crystal; symmetry; system; functional; remark; result
GaSb; F-43m, #216; Sb knock-on, one 13.1 eV recoil event along [0.75 0.4 1] in a 144-atom cell at 0 K, 4-fold coordinated by Ga, launched 54° from the vector to a bonded neighbour, initial line of flight passing 1.4 Å from the Sb atom 4.1 Å ahead; r2SCAN molecular dynamics; -; "recoil atom kinetic energy after 859.19 fs 0.68 eV; recoil atom kinetic energy after 1294.19 fs 0.07 eV"
HfO2; -; O knock-on, baddeleyite structure, monoclinic, a < b < c, β = 99°, Hf coordination 3, 192 atoms at 0 K, recoil vector about 3° from [-100], angle to nearest bond 59°, passing the Hf atom 3.4 Å ahead at a distance of 1.0 Å, individual MD run with 42.8 eV given to the struck atom; r2SCAN molecular dynamics; the pseudopotentials are a few % off in the closest collision; "recoil atom kinetic energy after 2.48 fs 40.47 eV; recoil atom kinetic energy after 3.98 fs 37.29 eV; recoil atom kinetic energy after 5.53 fs 33.50 eV; recoil atom kinetic energy after 8.27 fs 28.79 eV; recoil atom kinetic energy after 12.55 fs 8.48 eV; recoil atom kinetic energy after 18.43 fs 15.42 eV"
BN; -; N knock-on, hexagonal BN structure, bonded to 3 B, 192-atom cell at 0 K, at r2SCAN+rVV10's lattice, kicked about 3° off [-1010], 3° from pointing at a bonded neighbour, on a line that passes 0.1 Å from the B atom 1.4 Å ahead, one trajectory after a recoil of 88.7 eV; r2SCAN molecular dynamics; -; recoil atom kinetic energy after 291.76 fs 0.26 eV
AlSb; F-43m, #216; Sb knock-on, PKA bonded to 4 Al, 144-atom supercell, T = 0 K, recoil about 3° off [-1-1-1] and 3° from the direction to a bonded neighbor, impact parameter 0.1 Å with the Al atom 2.7 Å ahead, single trajectory at a PKA energy of 10.9 eV; r2SCAN molecular dynamics; -; "recoil atom kinetic energy after 7.93 fs 10.26 eV; recoil atom kinetic energy after 10.72 fs 9.65 eV; recoil atom kinetic energy after 16.61 fs 7.69 eV; recoil atom kinetic energy after 23.36 fs 5.12 eV; recoil atom kinetic energy after 34.66 fs 2.59 eV; recoil atom kinetic energy after 50.39 fs 1.30 eV"